When thermal ALD of CuAl on Al/Cu-terminated η2-CuAl(001) (axes b < c < a) from [Cu(Me-amd)]2, then AlCl3, then H2 (doses: 10 Pa for 2 s then 100 Pa for 10 s then 100 Pa for 10 s, with 5 s purges, Me-amd: N,N'-dimethylacetamidinate) is calculated with a mean-field microkinetic model on RPBE//rev-vdW-DF2 (worse than guessing on published processes) (remark: this model missed its lab check; growth from the precursor alone may be false; the precursor already loosens a ligand as it lands; the model has no sink for the precursor's carbon, so any that stays limits growth; saturation is unsure, as dense layers rebuild the surface; unlimited, CVD-like growth from an endless supply of gas, off the film's composition, with solid C favoured), the net Al gain per ALD cycle at a substrate temperature of 300 °C is 0.00 atoms/nm², the net Cu gain per ALD cycle at a substrate temperature of 300 °C is 4.6 atoms/nm², the net Al gain per ALD cycle at a substrate temperature of 400 °C is 0.00 atoms/nm² and the net Cu gain per ALD cycle at a substrate temperature of 400 °C is 230 atoms/nm².

We ran a mean-field microkinetic model on optB88-vdW//rev-vdW-DF2 (worse than guessing on published processes) on thermal ALD of CuAl2 on Al/Cu-terminated θ-CuAl2(101) from [Cu(iPr-amd)]2, then AlCl3, then H2 (doses: 10 Pa for 2 s then 100 Pa for 10 s then 100 Pa for 10 s, with 5 s purges, iPr-amd: N,N'-diisopropylacetamidinate) (remark: this model missed its lab check; growth from the precursor alone may be false; the precursor already loosens a ligand as it lands; the model has no sink for the precursor's carbon, so any that stays limits growth; saturation is unsure, as dense layers rebuild the surface; no growth of CuAl2, with solid C favoured; that may be false, as this functional puts deposition too far uphill) and found that its net Al gain per ALD cycle at a substrate temperature of 200 °C is 0.00 atoms/nm² and its net Cu gain per ALD cycle at a substrate temperature of 200 °C is 0.010 atoms/nm².

We ran a mean-field microkinetic model on rev-vdW-DF2 (worse than guessing on published processes) on thermal ALD of RuAl on Al/Ru-terminated RuAl(110) from Ru(tmm)(CO)3, then AlH3(N(CH3)3) (doses: 10 Pa for 2 s then 100 Pa for 10 s, with 5 s purges, tmm: trimethylenemethane) (remark: this model missed its lab check; the model has no sink for the precursor's carbon, so any that stays limits growth; the cycles deposit an excess of the co-reactant's metal, with solid Al2O3 favoured; the co-reactant alone keeps depositing its own metal) and found that its net Al gain per ALD cycle at a substrate temperature of 100 °C is 3.4e+06 atoms/nm² and its net Ru gain per ALD cycle at a substrate temperature of 100 °C is 0.0065 atoms/nm².

We ran a mean-field microkinetic model on rev-vdW-DF2 (worse than guessing on published processes) on thermal ALD of Ni2Al3 on Al-terminated Ni2Al3(10-11) from Ni(Me-amd)2, then Al(N(CH3)2)3, then H2 (doses: 10 Pa for 2 s then 100 Pa for 10 s then 100 Pa for 10 s, with 5 s purges, Me-amd: N,N'-dimethylacetamidinate) (remark: this model missed its lab check; growth from the precursor alone may be false; the precursor already loosens a ligand as it lands; the model has no sink for the precursor's carbon, so any that stays limits growth; saturation is unsure, as dense layers rebuild the surface; no growth of Ni2Al3, with solid C favoured; that may be false, as this functional puts deposition too far uphill) and found that its net Al gain per ALD cycle at a substrate temperature of 100 °C is 0.00 atoms/nm², its net Ni gain per ALD cycle at a substrate temperature of 100 °C is 0.013 atoms/nm², its net Al gain per ALD cycle at a substrate temperature of 200 °C is 0.00 atoms/nm² and its net Ni gain per ALD cycle at a substrate temperature of 200 °C is 0.0082 atoms/nm².